Calculations on H_O in alpha-quartz GeO₂ in P3₁21 with DD-RSH-CAM (remark: a charge may not be stable; the host's gap may be too wide; this method missed its lab check) yield an E(+1/0) - E_VBM of 6.51 eV, an E_CBM - E(+1/0) of 2.15 eV, an E(0/−1) - E_VBM of 6.65 eV and an E_CBM - E(0/−1) of 2.00 eV. With r2SCAN with HSE06 band edges, we obtain for Ni on Zr's site in ZrO2 in P42/nmc (remark: less sure for a partly filled d or f shell; the host's gap may be too narrow; this method missed its lab check) an E(+4/−1) - E_VBM of 1.55 eV, an E_CBM - E(+4/−1) of 4.16 eV, an E(−1/−2) - E_VBM of 2.31 eV, an E_CBM - E(−1/−2) of 3.40 eV, an E(−2/−3) - E_VBM of 4.84 eV and an E_CBM - E(−2/−3) of 0.87 eV. Calculations on Cu_Al in CuAu-I Ga₀.₅Al₀.₅As (atomically ordered alloy) with hybrid DFT (HSE06) (remark: may be too deep; less sure for a partly filled d or f shell; this method missed its lab check) yield an E(0/−1) - E_VBM of 0.13 eV, an E_CBM - E(0/−1) of 1.72 eV, an E(−1/−2) - E_VBM of 1.00 eV and an E_CBM - E(−1/−2) of 0.84 eV. Calculations on Cu_Si in 4H-SiC in P6₃mc (ground-state configuration in each charge state) with hybrid DFT (HSE06) (remark: not checked against measurements) yield an E(0/−1) - E_VBM of 1.25 eV, a pressure dependence of the (0/-1) level above EV, d(ET − EV)/dP of 2 meV/GPa and a pressure coefficient of the energy separation from the (0/-1) level up to the CBM of 0 meV/GPa. Calculations on Bi_Si in beta-Si₃N₄ in P6₃/m (M_tot = 1 μ_B at q = -2, M_tot = 0 μ_B at q = -3) with hybrid DFT (HSE06) (remark: it has rearranged away from the named sites) yield an E(−2/−3) - E_VBM of 5.10 eV and an E_CBM - E(−2/−3) of 0.67 eV. Calculations on Ru_Hf in monoclinic HfO₂ in P2₁/c (ground-state configuration in each charge state) with DD-r2SCAN (remark: not checked against measurements) yield an E(+1/0) - E_VBM of 2.21 eV, a pressure dependence of the (+1/0) level above EV, d(ET − EV)/dP of 7 meV/GPa and a pressure coefficient of the energy separation from the (+1/0) level up to the CBM of 1 meV/GPa. Calculations on Pt on Si's site next to Sn on Si's site in diamond cubic Si in Fd-3m (net spin 0 μB at charge 0 and 1 μB at charge -1) with DD-r2SCAN (remark: the spin is unsure) yield an E(0/−1) - E_VBM of 0.95 eV and an E_CBM - E(0/−1) of 0.20 eV. With DFT (r2SCAN), we obtain for N_Al in AlN (M_tot = 1 μ_B at q = -1, M_tot = 2 μ_B at q = -2) (remark: this method missed its lab check) an E(−1/−2) - E_VBM of 2.72 eV and an E_CBM - E(−1/−2) of 2.18 eV. Calculations on C_Hf in orthorhombic ordered Hf₀.₅Zr₀.₅O₂ in Cmmm with hybrid DFT (HSE06) (remark: the host's gap may be too narrow) yield an E(0/−2) - E_VBM of 4.32 eV and an E_CBM - E(0/−2) of 1.00 eV. With DD-RSH-CAM, we obtain for Pd_Mo in 2H-MoS₂ (remark: a less sure level; less sure for a partly filled d or f shell; a lower state may be missing) an E(0/−1) - E_VBM of 0.55 eV and an E_CBM - E(0/−1) of 0.92 eV. With DD-RSH-CAM, we obtain for Oᵢ in GaAs (remark: a lower state may be missing; spin-orbit coupling matters here, and is left out; this method missed its lab check) an E(0/−2) - E_VBM of 1.23 eV and an E_CBM - E(0/−2) of 0.34 eV. With r2SCAN with HSE06 band edges + a polaron self-interaction correction, we obtain for P_Pb in tetragonal TiPbO₃ in P4mm (remark: the host's gap is unsure; this method missed its lab check) an E(+1/0) - E_VBM of 2.81 eV and an E_CBM - E(+1/0) of 0.24 eV. With DD-r2SCAN, we obtain for V_O in β-Ga₂O₃ (ground-state configuration in each charge state) (remark: its two charges lie on unlike sites or axes; not checked against measurements) an E(+2/0) - E_VBM of 3.43 eV, a pressure dependence of the (+2/0) level above EV, d(ET − EV)/dP of -24 meV/GPa and a pressure coefficient of the energy separation from the (+2/0) level up to the CBM of 69 meV/GPa. Calculations on Sb_Zn in ZnO (ground-state configuration in each charge state) with DD-r2SCAN (remark: not checked against measurements) yield an E(+3/+1) - E_VBM of 1.99 eV, a pressure dependence of the (+3/+1) level above EV, d(ET − EV)/dP of -25 meV/GPa and a pressure coefficient of the energy separation from the (+3/+1) level up to the CBM of 40 meV/GPa. With r2SCAN with HSE06 band edges, we obtain for Taᵢ in hexagonal MoSi₂ (remark: an unsure finite-size correction; a lower state may be missing; the guest may have taken a host atom's site; spin-orbit coupling matters here, and is left out; less sure for a partly filled d or f shell; this method missed its lab check) an E(+1/−1) - E_VBM of 0.30 eV and an E_CBM - E(+1/−1) of 0.23 eV. Calculations on interstitial F in Si2ON2 in Cmc21 with DD-RSH-CAM (remark: a lower state may be missing; the host's gap may be too wide; this method missed its lab check) yield an E(+1/−1) - E_VBM of 2.03 eV and an E_CBM - E(+1/−1) of 6.08 eV.